Computed values

ferroelectric orthorhombic phase of ZrO₂ with 6.25% Ge on cation sites, the dopants filling neighbouring cation layers perpendicular to [010] one after another, mechanically free, Zr₃₀Ge₂O₆₄ cell, monodomain, long axis as 1, polarization as 3, sign of P taken from the fluorite reference; DFT-LDA (remark: not checked against measurements); 33 component of the piezoelectric strain tensor d: -4.8 pm/V; 31 component of the piezoelectric strain tensor d: 0.0 pm/V; 32 component of the piezoelectric strain tensor d: -4.3 pm/V; 15 component of the piezoelectric strain tensor d: -4.3 pm/V; 24 component of the piezoelectric strain tensor d: 13.8 pm/V; thin-film piezoelectric coefficient d33,f along c, substrate-clamped: -6.16 pm/V